DFT results

Compound & Symmetry & System & Theory & Remark & Result & lab value \\
\hline
orthorhombic intermetallic LaScAl4 & Pmma & substitutional gallium impurity at the aluminum site (site 1 of 3), 1 in 16 & TPSS & - & DOS within ~0.4 eV of EF 0.562 states/eV per atom & - \\
(0001)-oriented hexagonal strontium iridium nitride Sr3IrN3 surface & P63/m & 13.1 Å film & DFT (PBEsol) & - & DOS within ~0.2 eV of EF 0.816 states/eV per atom & - \\
3R-TaS2 & R3m & - & rev-vdW-DF2 & - & DOS within ~0.4 eV of EF 0.648 states/eV per atom & - \\
tetragonal SnC5Si2 & I-4 & - & OFR2 & - & computed band gap 0.98 eV & - \\
Y2Sc2Ag3Hg5 & P1 & - & DFT (r2SCAN) & doubtful: it includes the strain energy of another functional's geometry & ΔHf -0.33 eV per atom & - \\
monoclinic intermetallic V2Mo5 & C2/m & - & DFT (r2SCAN) & - & DOS within ~0.2 eV of EF 0.526 states/eV per atom & - \\
orthorhombic sodium platinum selenide Na2PtSe2 & Cmc21 & - & hybrid DFT (HSE06) & - & computed Eg^dir 2.429 eV & - \\
hexagonal Ir & P63/mmc & - & WC & - & DOS within ~0.2 eV of EF 1.020 states/eV per atom; average vF 5.628 10⁵ m/s & - \\
tetragonal yttrium palladium silicide YPd7Si2 & I4/mmm & - & SevenNet-l3i5 (machine-learned potential) & - & cell volume per atom 16.6 A^3/atom & - \\
monoclinic BiSc2SbTe6 & Pm & sheet, 2 layers & HSE06+D3 & doubtful & ionisation energy 3.65 eV & - \\
(1 0 0)-oriented tetragonal SrB2C2 surface & P4/mbm & 10.8 Å film & HSEsol+SOC & - & electron affinity 3.68 eV & - \\
(11-20)-oriented trigonal intermetallic Pt2AuZn7 surface & P3m1 & 6.4 Å film & DFT (r2SCAN) & - & surface energy σ 0.98 J/m^2 & - \\
4H-SiC & - & substitutional gold impurity at the silicon site (site 2 of 2), 1 in 16 & hybrid DFT (HSE06) & - & computed width of the largest electronic gap close to EF 0.986 eV; computed energy gap between occupied and unoccupied states 0.000 eV & undoped SiC (4H, P63mc): band gap 3.26 eV (indirect) \\
rhombohedral intermetallic PtNi3 & R-3m & - & DFT (r2SCAN) & - & cell volume per atom 12.2 A^3/atom & - \\
orthorhombic calcium gold tin nitride Ca4AuSnN2 & Amm2 & - & DFT (LDA) & - & cell volume per atom 19.5 A^3/atom & - \\
(0 0 1)-oriented monoclinic copper zinc germanide Cu6Zn5Ge surface & P2/m & 19.1 Å film & DFT (PBEsol) & - & DOS within ~0.2 eV of EF 0.292 states/eV per atom & - \\
CuFeCoSnGe & Pmma & - & hybrid DFT (HSE06) & - & net magnetic moment μ 0.76 Bohr magnetons per atom & - \\
trigonal barium hafnium tin oxide Ba3HfSn2O9 & P-3m1 & substitutional indium impurity at the tin site, 1 in 6 & hybrid DFT (HSE06) & doubtful & cell spin magnetic moment 0.976 Bohr magnetons & - \\
orthorhombic titanium boride TiB & Pnma & substitutional gallium impurity at the boron site, 25% Ga & DFT (LDA) & - & DOS within ~0.4 eV of EF 0.605 states/eV per atom & - \\
D019 Ir3W & P63/mmc & - & PET-OMAD-S (machine-learned potential) & - & ΔHf -0.36 eV per atom & - \\
(1 0 0)-oriented tetragonal intermetallic CaMg2Cu4 surface & I4/mcm & 7.7 Å film & DFT (PBEsol) & doubtful & DOS within ~0.2 eV of EF 0.353 states/eV per atom & - \\
triclinic SnAg2BaTeS2Se & P1 & - & hybrid DFT (HSE06) & - & computed band gap 1.44 eV & - \\
Ir2Co & I4/mmm & (110) surface, 9.4 Å film & DFT (PBEsol) & - & net magnetic moment μ 0.35 Bohr magnetons per atom & - \\
trigonal zirconium niobium aluminum carbide ZrNbAlC & P-3m1 & substitutional silicon impurity at the aluminum site, 1 in 8 & HSE12 & - & DOS within ~0.4 eV of EF 0.265 states/eV per atom & - \\
tetragonal strontium iron boride SrFeB & P4/nmm & substitutional calcium impurity at the strontium site, 1 in 8 & DFT (r2SCAN) & - & DOS within ~0.4 eV of EF 0.548 states/eV per atom; spin polarisation of the electronic states near the Fermi level -35.10 %; cell spin magnetic moment 7.993 Bohr magnetons; highest spin moment of any atom 1.042 Bohr magnetons & - \\
A15 V3Ir & Pm-3n & W substituting for Ir, 1 in 8 & vdW-DF3-opt2 & - & DOS within ~0.4 eV of EF 0.821 states/eV per atom & - \\
tetragonal intermetallic CoPt6Sn & P4/mmm & neutral cobalt-on-tin antisite defect, 32-atom cell, from the pure elements & MACE-MPA-0 (machine-learned potential) & - & formation enthalpy 1.31 eV & - \\
tetragonal magnesium gallium tin nitride MgGa2SnN4 & I-42m & substitutional indium impurity at the tin site, 1 in 4 & DFT (r2SCAN) & - & substitution energy E_sub 1.64 eV & - \\
(1 0 0)-oriented tetragonal ordered ZnS0.8Te0.2 surface & I-4 & 8.7 Å film & r²SCAN+D3(BJ) & - & computed Eg^dir 2.349 eV & - \\
tetragonal intermetallic YAu2Ga2 & I4/mmm & - & DFT (LDA) & - & DOS within ~0.4 eV of EF 0.451 states/eV per atom & - \\
monoclinic Ge2TeS6 & C2/m & - & r²SCAN+rVV10 & - & mass density 3.990 g/cc; average nearest-neighbour interatomic distance 2.432 Å; a-axis length 15.38 Å; unit cell dimension b 3.529 Å; cell length c 7.369 Å; β angle of the conventional unit cell 104.5 ° & - \\
(1 0 0)-oriented tetragonal vanadium cobalt nickel silicide V2CoNi2Si4 surface & I4mm & 7.5 Å film & DFT (r2SCAN) & - & net magnetic moment μ 0.22 Bohr magnetons per atom & - \\